{"formula": "YNaAsBr(11-20) surface", "sg": "R3m", "case": "8.2 Å film", "xc": "r2SCAN+rVV10", "E_vac − E_VBM [eV]": 4.41}
{"formula": "SnGeSe4", "case": "sheet", "xc": "HSE06", "E_vac − E_VBM [eV]": 6.24}